Calculated properties

## the gas-phase reaction Co(CF3)(CO)4 → Co(CF3)(CO)3 + CO
r2SCAN-D4//PBE0-D3(BJ) results
remark: this method missed its lab check; a ground state's spin is unsure
bond dissociation enthalpy at 298 K: 161.3 kJ/mol

## Ru(0001), with a quarter layer of O in hcp hollows (2×2), Ti atom (in C6H18N3Ti; bonded to 3 N, and to 2 O of the surface) of the adsorbed product of the step Ti(NMe2)4 → Ti(NMe2)3* + NMe2*, coverage 0.99 per nm²
RPBE ΔSCF on r2SCAN+rVV10 geometries results
remark: not checked against measurements; the product may have lower forms; less sure for a transition metal in a compound
core-level Ti 2p3/2 binding-energy shift (relative to Ti bonded to 4 N in gaseous Ti(NMe2)4, after adding the adsorbate-free surface's work function): -0.10 eV

## magnesium-doped tetragonal HfO$_{2}$ (space group P42/nmc) with Mg on 3.12% of its cation sites and compensating vacancies on 1.56% of its O sites, in-plane cell vectors of the polar phase's (111) plane scaled by +1% biaxial strain, own orientation of lowest energy, one special quasi-random Hf$_{31}$MgO$_{63}$ cell
r2SCAN+rVV10 results
remark: this method missed its lab check; the tetragonal cell is distorted, and is tetragonal only on average
mean static permittivity (at fixed strain): 37.9
static permittivity normal to the film (at fixed strain, with its fourfold axis at about 55° to the film's normal): 41.3
lowest principal static permittivity (at fixed strain): 19.4
middle principal static permittivity (at fixed strain): 34.8
highest principal static permittivity (at fixed strain): 59.7

## thermal ALD of MoSi$_{2}$ on Si-terminated tetragonal MoSi$_{2}$(112) using MoCl$_{5}$, SiH$_{4}$ and H$_{2}$ in sequence, doses: 10 Pa for 2 s then 100 Pa for 10 s then 100 Pa for 10 s, with 5 s purges
a mean-field microkinetic model on r2SCAN+rVV10//rev-vdW-DF2 (worse than guessing on published processes) results
remark: this model missed its lab check; some by-products' volatility is assumed; saturation is unsure, as dense layers rebuild the surface; etching, with solid MoCl2 favoured; that may be false, as this functional puts deposition too far uphill
net Mo growth per cycle (200 °C): -0.25 atoms/nm²
net Si growth per cycle (200 °C): -0.50 atoms/nm²

## V_O defect in a stack of m-HfO$_{2}$(010) sandwiched between TiN(001) electrodes, with added O at an areal density of 7.5 nm⁻², monoclinic HfO$_{2}$ region, 4.4 Å away from the last atomic plane of the electrode at interface 2, bonded to 3×Hf, 9.4×10¹³ cm⁻²
LAK results
remark: one site in one model; not checked against measurements
formation energy at the electrode's Fermi level (against O2 molecules): 4.96 eV
scavenging energy to move this site's O into the electrode (negative if favourable) (on an inner site of the electrode's N, which is pushed towards the interface or into it): 4.38 eV
scavenging energy to move this site's O into the electrode (negative if favourable) (in a vacancy of N that the electrode already has): -0.23 eV
energy to move this site's O to the nearer interface (negative if favourable): 2.71 eV

## AlAs, Ga on the Al site
DD-RSH-CAM results
only stable charge: 0.00 e

## 4H-SiC, interstitial H, lowest formation energy configuration for each q
r2SCAN results
remark: not checked against measurements
relaxation volume (charge -1, Fermi level at the valence band top): 2.6 Å³
relaxation volume (charge -1, Fermi level at the conduction band bottom): 2.2 Å³
slope of the formation energy with tensile biaxial strain in the (001) plane (charge -1, Fermi level at the valence band top): -29 meV/%
slope of the formation energy with tensile strain under uniaxial stress along [100] (charge -1, Fermi level at the valence band top): -12 meV/%

## gas-phase ion-pair formation e⁻ + TaCl3(OiPr) → TaCl3⁻ + OiPr⁺ (rearranged) + e⁻
r2SCAN-D4//ωB97X-D3(BJ) results
remark: not checked against measurements; a ground state's spin is unsure
thermochemical threshold energy at 0 K: 8.97 eV

## Si(100)-p(2×2) (bare surface, buckled dimers), reaction PH3 → PH2* + H*, 1.18 nm² supercell, gas pressure 10 Pa
transition-state theory on r2SCAN+rVV10 results
remark: this method missed its lab check on sticking probabilities; a lower path may exist
Arrhenius activation energy of the reaction from the adsorbed state (250 °C): 0.32 eV
log10 of the prefactor of the reaction from the adsorbed state in s⁻¹ (250 °C): 12.4
log10 of the rate constant of the reaction from the adsorbed state in s⁻¹ (250 °C): 9.3
log10 of the reverse rate constant in s⁻¹ (250 °C): -0.2
log10 of the forward rate per site in s⁻¹, ignoring the reverse reaction (250 °C): 4.6

## gaseous C4F10, name: decafluorobutane
B2GP-PLYP-D3(BJ)//ωB97X-D3(BJ) results
vertical ionization energy: 13.03 eV
adiabatic ionization energy: 12.13 eV

## dissociative electron attachment to gas-phase WCl$_{5}$(SH) forming SH⁻ and WCl$_{5}$
ωB97M-V//ωB97X-D3(BJ) results
remark: not checked against measurements; far from the other functionals
thermochemical threshold energy at 0 K: -1.14 eV

## perovskite SrTiO3 with 1 Sr vacancy and 1 O vacancy in 8 formula units, lowest arrangement found, stress-free, space group Cm
PBEsol results
remark: not checked against measurements
lowest zone-center optical phonon (38-atom cell, no LO-TO splitting): 36 cm-1
highest zone-center optical phonon (38-atom cell, no LO-TO splitting): 899 cm-1

## clean Cu(111) surface, reaction RuO4 → RuO4* (between the inhibitors) at a full inhibitor layer of benzotriazole (bound by benzotriazole → C6H4N3* + ½ H2; 4.7 per nm²), 1.48 nm² surface unit cell
optB88-vdW//r2SCAN+rVV10 results
remark: not checked against measurements; the inhibitors move aside, over an unknown barrier; the top may be a constrained point on the way into the layer
transition-state energy (relative to the separated reactants): 0.83 eV

## InMe3 adsorbed on α-cristobalite SiO2(101) with 4.9 F per nm², molecularly adsorbed at 0.61 per nm²
HSE06-D3//r2SCAN+rVV10 results
remark: not checked against measurements
adsorption energy (negative if bound): -0.49 eV

## uptake of one C$_{2}$H$_{8}$O$_{7}$P$_{2}$ molecule by [Hf(OH)$_{4}$(H$_{2}$O)$_{2}$](aq) to produce [Hf(C$_{2}$H$_{5}$O$_{7}$P$_{2}$)(OH)(H$_{2}$O)$_{3}$](aq) with loss of 2 H$_{2}$O, ligand, in any protonation state: 1-hydroxyethane-1,1-diphosphonate
ωB97M-V/SMD//B3LYP-D4 with no outer waters results
remark: not checked against measurements, and ωB97M-V/SMD's mean absolute error on binding constants is 8.1 log units
log10 of the equilibrium constant at 25 °C: 19.4
standard Gibbs energy of reaction at 25 °C: -110.6 kJ/mol

## unsupported (010) nanosheet comprising 8 cationic layers of orthorhombic Pca21-ZrO$_{2}$, polar axis ∥ c, adsorbate-free
one-shot HSE06 on r2SCAN+rVV10 orbitals and geometries results
remark: this method missed its lab check; the k-mesh can miss a band edge
ionisation energy (from the bulk band edge, mean of both faces): 8.35 eV

## aqueous cleavage of the B-O bond of [B(OH)F2-OSiH3]⁻ (a cluster model of borosilicate glass) by water, 3 further explicit waters, in pure water, dissociative path
ωB97M-V/C-PCM//B3LYP-D4 results
remark: this method missed its lab check; no saddle was found, so a constrained structure stands in for it; in ωB97M-V/SMD it lies below a neighboring minimum, so is no barrier from that side
Gibbs energy of the second transition state relative to the separated reactants (B-O forms, 25 °C): 86.8 kJ/mol

## rutile (TiO$_{2}$), Al on the Ti site
DD-RSH-CAM results
remark: this charge state isn't settled
distance from the Al atom to its nearest neighbour, O (charge +1): 1.81 Å
displacement of the Al atom from the lattice site (charge +1): 0.25 Å
distance from the Al atom to its nearest neighbour, O (charge 0): 1.86 Å
displacement of the Al atom from the lattice site (charge 0): 0.08 Å
distance from the Al atom to its nearest neighbour, O (charge -1): 1.92 Å
displacement of the Al atom from the lattice site (charge -1): 0.00 Å

## pair of neutral Ne and Y atoms in vacuum, most stable electronic state found within the spin-unrestricted approach
scalar-relativistic r2SCAN results
expectation value of S² (0.2 Å apart): 0.75
expectation value of S² (0.25 Å apart): 0.75
expectation value of S² (0.3 Å apart): 0.75
expectation value of S² (0.35 Å apart): 0.75
expectation value of S² (0.4 Å apart): 0.75
expectation value of S² (0.45 Å apart): 0.75

## amorphous InGaZnO4 with 6.9 OH per nm², reaction O-H* + Hf(NMe2)4 → O-Hf(NMe2)3* + HNMe2 (Hf(NMe2)4 = tetrakis(dimethylamido)hafnium) at a full inhibitor layer of butanethiol (bound by BuSH + OH* → C4H9S* + H2O; 5.2 per nm²), less one molecule per cell,, 1.16 nm² cell
rev-vdW-DF2//r2SCAN+rVV10 results
remark: not checked against measurements; a surface atom is drawn up, over an unknown barrier; an unconfirmed saddle; one patch of a glass that a learned potential made; the slab has a lower form
transition-state energy (relative to the separated reactants): 1.01 eV
activation barrier (from the adsorbed state): 1.49 eV
shift of the transition-state energy by the inhibitor (inhibited less uninhibited surface, each at its best site): 2.64 eV

## TiN(001)/a-ZrO$_{2}$/TiN(001) (+5.2 O/nm²), Zr atom (bonded to 7 O at 2.07 to 2.32 Å; 3.7 Å into the amorphous ZrO2 from the electrode's outer plane) in a stack
PBEsol ΔSCF on r2SCAN geometries results
remark: atoms' shifts narrowly missed their lab check; one small model of the interface; the shift's zero is unsure by a few tenths of an eV
core-level Zr 3d binding-energy shift (relative to the mean line 3 to 5.5 Å from the metal in the amorphous ZrO2): -0.04 eV
initial-state part of the Zr 3d shift (relative to the mean line 3 to 5.5 Å from the metal in the amorphous ZrO2): 0.03 eV
final-state (screening) part of the Zr 3d shift (relative to the mean line 3 to 5.5 Å from the metal in the amorphous ZrO2): -0.07 eV

## pair of neutral Rh and W atoms in vacuum, lowest electronic state found, positive when W carries the partial positive charge
scalar-relativistic r2SCAN results
dipole moment (0.4 Å apart): -0.21 D
dipole moment (0.45 Å apart): 0.51 D
dipole moment (0.5 Å apart): 0.71 D
dipole moment (0.6 Å apart): 0.37 D
dipole moment (0.7 Å apart): 0.08 D
dipole moment (0.8 Å apart): 1.20 D

## amorphous In-Ga oxide (In:Ga = 1:2), Ga atom (bonded to 4 O; 3.35 Å from the defect) at interstitial H (charge -1; as H on metal; nearest metals Ga at 1.8 Å, In at 1.9 Å, In at 2.7 Å, Ga at 2.9 Å and Ga at 3.4 Å)
r2SCAN results
remark: not checked against measurements; a learned potential made the glass; usually not the lowest form at this charge; without the cell's charged background, about 0.2 eV higher per unit of positive charge; with the core hole its sign may differ
initial-state Ga 1s binding-energy shift (relative to its element's mean in the defect-free film): -0.54 eV
initial-state Ga 1s binding-energy shift (relative to the same atom without the defect): -0.11 eV

## subsurface interstitial P under the Ni-terminated δ-Ni2Si(100) surface, axes b < a < c, 1.9 P atoms/nm², most stable site up to 2.15 Å deep
BEEF-vdW on rescaled rev-vdW-DF2 geometries results
remark: the same calculation in rev-vdW-DF2 missed its lab check on pure metals; the clean slab may be magnetic; a host atom moved far off its site
absorption energy (P taken from gaseous PH3 minus 3/2 H2, negative if exothermic): -0.25 eV